| Formula | Space group | Case | Functional | Remark | Result |
|---|---|---|---|---|---|
| monoclinic Nb6Mo5Al | C2/m | substitutional zirconium on the niobium site (Zr(Nb)) (next to 2 Al, 6 Mo and 6 Nb), 1 in 12 | r²SCAN+SOC | doubtful: it includes the strain energy of another functional's geometry | substitution energy E_sub 0.28 eV |
| MnPt7Ge2Bi2 | I4/mmm | neutral Mn-on-Ge antisite, 24-atom cell | HSE06 | - | net spin magnetic moment per cell 14.05 Bohr magnetons; maximum atom-resolved spin moment 4.445 Bohr magnetons |